DFT results

Within PBEsol, Au4Ag2Bi3 (C2/m) is found to have a cell volume per atom of 21.5 A^3/atom.
Within HSE06, Cs2HfI3Cl3 (Fmm2) (remark: doubtful: two programs disagree under PBEsol) is found to have a cell volume per atom of 41.7 A^3/atom.